Task: estimate the rigid-ion Morse (force field) result for Mg3ZnSi4O12 [C2].
Answer: elastic-constant Debye temperature TD 615.4 K

Task: estimate the PET-OMat-S (machine-learned potential) result for trigonal Br6 Cs2 Mg1 Ti1 [No. 164].
Answer: elastic-constant Debye temperature TD 110.3 K

Q: What does PBEsol give for tetragonal Cd1 Mg1 O2 [No. 123]?
A: The elastic-constant Debye temperature TD is 501.6 K.

Task: estimate the PBE result for NaLiNb2O6 [R3].
Answer: elastic-constant Debye temperature TD 416.6 K

Q: What does SevenNet-0 (machine-learned potential) give for Al4AsSb3 [Cm]?
A: The elastic-constant Debye temperature TD is 241.2 K.

Q: What does LDA give for rhombohedral Ge4 Se3 Te1 [No. 160]?
A: The elastic-constant Debye temperature TD is 273.6 K.

Q: What does SevenNet-0 (machine-learned potential) give for rhombohedral Hf1 Mg1 O6 Sn1 Zn1 [No. 146]?
A: The elastic-constant Debye temperature TD is 479.3 K.

Q: What does PET-OMat-S (machine-learned potential) give for trigonal Al1 Ga3 H4 Si4 Sr4 [No. 156]?
A: The elastic-constant Debye temperature TD is 408.7 K.

Task: estimate the MACE-MPA-0+D3(BJ) (machine-learned potential) result for ScAlIn2O6 [R3].
Answer: elastic-constant Debye temperature TD 561.0 K

Q: What does r2SCAN give for Sc2AlRu [P4/mmm]?
A: The elastic-constant Debye temperature TD is 454.1 K.

Q: What does SevenNet-l3i5 (machine-learned potential) give for hexagonal La1 Pt2 Zn3 [No. 191]?
A: The elastic-constant Debye temperature TD is 229.8 K.

Task: estimate the MACE-MPA-0 (machine-learned potential) result for tetragonal Hf2 O8 Si1 Sn1 [No. 119].
Answer: elastic-constant Debye temperature TD 395.9 K